monoclinic In₂AlGaP₃As (space group Cm), +0.5% (010) biaxial strain by PBEsol (remark: without LO-TO splitting) -> highest Γ-point phonon frequency 395 cm⁻¹
tetragonal Ti₃MoIn₂ (space group P4/mmm) by r2SCAN -> ρ(300 K) 104.5 μΩ cm
tetragonal GaB₄P₄Sb (space group I4̄) by r2SCAN -> me* 0.31 m0
AlB2P3 (space group P3m1), at 8 GPa by r2SCAN -> ΔV/V -5.593 %